| formula | space group | method | result |
|---|---|---|---|
| Y₂InSi₂ | Pbam | DFT-r2SCAN | mean Bader basin volume (Y) 16.6 Å³; mean Bader basin volume (In) 29.4 Å³; mean Bader basin volume (Si) 23.8 Å³ |
| CrAmTeO₆ | P3̄1c | r2SCAN+U | mean Bader basin volume (Cr) 7.7 Å³; mean Bader basin volume (Am) 18.4 Å³; mean Bader basin volume (Te) 8.5 Å³; mean Bader basin volume (O) 13.7 Å³ |